compound & system & theory & remark & ω$_{harm}$ [cm⁻¹] \\
\hline
bare ruthenium (0001) substrate & band of the skeletal bend at CH bonded to two C and Ru (mixed with the skeletal bend at Ru bonded to two C and 9 Ru; bend of CH bonded to two C and Ru; the higher in wavenumber of 2 such; one mode per cell) at the reacting site before the step C5H5* → C5H4* + H* (earlier: Cp is adsorbed alone), A$_{cell}$ = 1.0 nm² & rev-vdW-DF2 & such values missed their lab check in r2SCAN+rVV10 & 748 \\